Task: estimate the HISS+SOC result for monoclinic AuAg2K3F6 (space group C2/m, #12).
Answer: incompressibility 20 GPa

Task: estimate the HSE06 hybrid DFT result for orthorhombic AuPtRhLu (space group Pmmm, #47).
Answer: incompressibility 169 GPa